DFT results

Task: estimate the PBEsol result for CsRbK2Pt2Te4 [C2] (remark: doubtful).
Answer: mean electron effective mass 0.44 electron masses

Q: What does LDA give for the (100) surface of Ti3In [I4/mmm] (6.0 Å film)?
A: The theoretical band gap is 0.00 eV.

Task: estimate the SCAN0 result for CuAgCdGeS2Se2 [C2].
Answer: theoretical band gap 1.98 eV

Q: What does HISS give for Ag at the Pd position (site 3 of 3) in monoclinic Pd8SbP2 [C2/m, monoclinic] (12.5% Ag substitution)?
A: The density of states within about 0.4 eV of the Fermi level is 0.261 states/eV per atom.

Task: estimate the PBEsol result for Au at the Ni position in L10 FeNi [P4/mmm, tetragonal] (site fraction 1/16).
Answer: density of states within about 0.4 eV of the Fermi level 0.792 states/eV per atom, spin polarisation near the Fermi level -29.94 %, net spin moment of the cell 50.88 μB and largest spin moment on one atom 2.629 μB

Q: What does B1WC give for orthorhombic AuAg2Ca3PSb2 [Amm2, orthorhombic] (remark: doubtful: it includes the strain energy of another functional's geometry)?
A: The energy of mixing from Ca3Ag3PSb2 and Ca3Au3PSb2 in the P-62m structure is -2.157 meV/atom.

Task: estimate the r2SCAN result for the (010) facet of orthorhombic Ag3SF2 [Immm, orthorhombic] (9.8-Å-thick slab).
Answer: mean distance to the nearest neighbour 2.388 Å, distance between the film's outermost nuclei 7.900 Å and shortest distance between two atoms 2.273 Å

Q: What does r2SCAN give for Bi at the As position (next to 1 Al and 3 Ga) in tetragonal ordered Ga0.625Al0.375As [P-4m2, tetragonal] (site fraction 1/32)?
A: The substitution energy is 1.42 eV.

Q: What does r2SCAN give for the (101) facet of tetragonal Au4VHf [P4/mmm, tetragonal] (6.4-Å-thick slab)?
A: The net magnetic moment is 0.00 μB per atom.

Q: What does r2SCAN give for the (11-20) surface of CoCu2Al [R3m] (3.9 Å film)?
A: The density of states within about 0.2 eV of the Fermi level is 0.428 states/eV per atom, the spin polarisation near the Fermi level is -10.07 % and the largest spin moment on one atom is 1.776 μB.

Task: estimate the HSE06 result for the (110) surface of Ga2GeTe [I-42d] (16.8 Å film).
Answer: theoretical smallest direct gap 1.240 eV

Task: estimate the r2SCAN result for a thin film exposing the (101) face of PdCo2Fe2 (film thickness ~11 Å, plane indexed on the ordered lattice).
Answer: density of states within about 0.2 eV of the Fermi level 0.589 states/eV per atom, spin polarisation near the Fermi level -57.13 % and largest spin moment on one atom 3.162 μB